Simulation summary

At the r2SCAN+rVV10 level, Pnma Cs2S(100) covered by Fm-3m ZrO2(110) shows a work per unit area to separate the interface into two free surfaces of 0.633 J/m2, a closest atomic contact across the interface of 2.57 angstrom and an interface dipole potential of 1.88 eV.